Simulation summary

amorphous InGaZnO₄ with a low mass density of 5.24 g cm⁻³, In atom (bonded to 4 O; 3.17 Å from the defect) at interstitial H (charge -1; as H on metal; nearest metals In at 1.8 Å, Zn at 2.0 Å, Zn at 2.4 Å, Zn at 2.5 Å and In at 3.2 Å) | LAK on r2SCAN geometries (remark: such values missed their lab check, which had only other elements; a learned potential made the glass; usually not the lowest form at this charge) | quadrupole coupling C_Q of ¹¹⁵In 306 MHz